First-principles data

When atomic H adsorbed on aminated monoclinic HfO2(001), with 3.8 bridging NH2 and 3.8 bridging OH per nm² (coverage 0.95 per nm²) is calculated with r²SCAN+rVV10 (remark: not checked against measurements; a self-trapped state could be lower; the gap nearly closes, so it's sensitive to the cell and method; the surface is metastable, as it has a lower form; a bond of the surface opens), the adsorption energy (negative if bound) is -0.49 eV and the adsorption energy (against half a free H2 molecule) is 1.85 eV.
We ran DFT-r2SCAN on antipolar orthorhombic (Pbca) Hf0.5Zr0.5O2 with Be on 9.38% of the cation sites and compensating vacancies on 4.69% of the O sites (stress-free, one quasi-random Zr15Hf14Be3O61 cell) (remark: not checked against measurements) and found that its energy relative to the polar Pca21 phase is -23.7 meV per formula unit.
We ran LDA on r²SCAN+rVV10 geometries on a vacant O site at the 180° domain wall lying in the (010) plane of the polar o-phase (Pca2₁) of Hf0.5Zr0.5O2 (with the tetragonal pattern kept and the polar layers in register, cations ordered in planes that alternate along c, charge +2, defect at (0.25, 0.75, 0.25) of the non-polar parent's cell, 3-fold O site, one defect per 53 Å² of wall, wall moving with oxygen staying in its cation tetrahedron) (remark: not checked against measurements; the wall slides freely from some places; uncorrected for its images' field, which can attract the wall) and found that its highest overall climb for the wall to pass the defect (easier direction) is 0.698 eV and its highest overall climb for the wall to pass the defect (harder direction) is 0.701 eV.
When the B_C–O_i pair in 4H-silicon carbide (4H polytype, charge 0, spin 1/2, on the hexagonal site of C, about Cs symmetry, nucleus: O with 1 B at 1.40 Å and 2 Si at 1.63 to 1.85 Å, part of the defect, 1.4 Å from the atom with the most spin) is calculated with r²SCAN on HSE06 geometries (remark: this charge is never the stable one), the quadrupole coupling eQVzz/h of ¹⁷O is 5.50 MHz and the net spin on the atom (in its Voronoi cell) is 0.094 electrons.
We ran transition-state theory on r²SCAN+rVV10 on the reaction [C2H4S2]H* + MoCl5 → [C2H4S2]MoCl4* + HCl at a full inhibitor layer of 1,2-ethanedithiol (bound by ethanedithiol + NH2* → C2H5S2* + NH3; 3.4 per nm²) on amorphous Si3N4 with surface densities of 4.3 NH2 and 4.3 NH per nm² (1.16 nm² cell, gas at 10 Pa) (remark: not checked against measurements; its edge-sharing tetrahedra may be unusually reactive; one patch of a glass that a learned potential made; the reference layer relaxed to a lower form; the slab has a lower form; with estimated vibrations) and found that its Arrhenius activation energy of the reaction from the adsorbed state (400 °C) is 0.73 eV, its log10 of the prefactor of the reaction from the adsorbed state in s⁻¹ (400 °C) is 13.2, its log10 of the rate constant of the reaction from the adsorbed state in s⁻¹ (400 °C) is 7.7, its log10 of the reverse rate constant in s⁻¹ (400 °C) is 8.6 and its log10 of the reaction probability per collision (400 °C) is -2.4.
We ran r²SCAN-D4//ωB97X-D3(BJ) on the gas-phase dissociative electron attachment e⁻ + SiMe2(OSiMe3)2 → (CH3)3SiOSi(CH3)OSi(CH3)3 + CH3⁻ (parent molecule: octamethyltrisiloxane) (remark: not checked against measurements) and found that its thermochemical threshold energy at 0 K is 3.86 eV.
We ran BEEF-vdW on rev-vdW-DF2 geometries on an ordered monolayer of the alkyne C14H26 (R-C≡CH → RCC* + ½ H2, R = dodecyl) on pristine (110) facet of Mo (4.77 molecules per nm², 1 per cell) (remark: this kind of calculation missed its lab check; such changes were mostly too negative) and found that its change in work function on coating is -0.70 eV.
We ran PBE0-D3(BJ)//ωB97X-D3(BJ) on the gas-phase negative-ion formation process GaCl + e⁻ → Cl + Ga⁻ (remark: not checked against measurements; an atom's spin-orbit lowering may be too small) and found that its thermochemical threshold energy at 0 K is 4.40 eV.
When a Zn atom (bonded to 3 O and 1 H; to 4 O without the defect; 1.73 Å from the defect) at interstitial H (charge -1; as H on metal; nearest metals Zn at 1.6 Å, Zn at 1.7 Å, In at 2.6 Å, Ga at 2.9 Å and Zn at 3.2 Å) in amorphous multicomponent oxide with In, Ga and Zn cations in a mole ratio of 2:1:1 is calculated with DFT-r2SCAN (remark: such values missed their lab check; a learned potential made the glass; usually not the lowest form at this charge; includes a lasting rearrangement of the glass), the quadrupole coupling C_Q of ⁶⁷Zn is -26.7 MHz and the field-gradient asymmetry η is 0.55.
When Ce on Zr's site in monoclinic ZrO2 in P21/c is calculated with r²SCAN with HSE06 band edges (remark: a further charge may be stable; not checked against measurements), the lowest stable charge is -1 e.
When the reaction Zr* + 4 F* + 2 HCOOH(g) → Zr vacancy + ZrF2(HCOO)2(g) + 2 HF(g) at a top Zr atom (originally bonded to already come out onto the surface, 6.4 Å from its site, and has 6 F) on fluorinated (-111) surface of monoclinic ZrO2 with 18.0 F atoms per nm² (in a rebuilt form of the surface, 1.33 nm² cell) is calculated with ωB97M-V//r²SCAN+rVV10 (remark: r2SCAN+rVV10 missed its lab check on which materials etch; the surface has many rebuilt forms, and lower ones may exist; the surface is metastable, as it has a lower form), the overall reaction energy per atom removed is 2.87 eV.
We ran HSE06 ΔSCF on r²SCAN geometries on the Al_C–O_C pair in diamond (carbon) (charge -1, atom: Al with 1 O at 1.67 Å and 4 C at 1.79 to 2.23 Å, part of the defect) (remark: such values missed their lab check, which had only other elements) and found that its core-level Al 2p binding-energy shift (relative to Al on C's site at charge -1) is 1.10 eV.
When the gas-phase dissociative ionization e⁻ + MoO2Cl(NEtMe) → MoOCl(NEtMe) + O⁺ + 2 e⁻ is calculated with B2GP-PLYP-D3(BJ)//ωB97X-D3(BJ) (remark: not checked against measurements; a ground state's spin is unsure), the thermochemical threshold energy at 0 K is 20.52 eV.
We ran optB88-vdW//PBE0-D3(BJ) on the gas-phase reaction Si(CH3)3(N(C(CH3)(NCH(CH3)2))(CH(CH3)2)) → Si(CH3)3(NHCH(CH3)2) + CH3CH(CH3)NCCH2 (remark: not checked against measurements) and found that its reaction enthalpy at 298 K is 111.2 kJ/mol.
We ran DFT-r2SCAN on an O atom (neighbours Ga at 1.85 Å (which has 4 O), Ga at 1.90 Å (4 O), In at 2.16 Å (6 O)) in amorphous InGaZnO4 of low density (5.53 g/cm³) (defect-free, quenched sample 2) (remark: not checked against measurements; a learned potential made the glass) and found that its initial-state O 1s binding-energy shift (relative to its element's mean in the defect-free film) is 0.37 eV.
When the reaction Hf(N(CH3)2)2* + H* → Hf(N(CH3)2)* + HN(CH3)2* on Si-terminated HfSi(210) (axes b < c < a) is calculated with harmonic transition-state theory on r²SCAN+rVV10//rev-vdW-DF2 (remark: the same calculation in rev-vdW-DF2 missed its lab check on barriers; no saddle was found on the path), the log10 of the backward rate constant in s⁻¹ (300 °C, per site at unit coverages) is 8.0.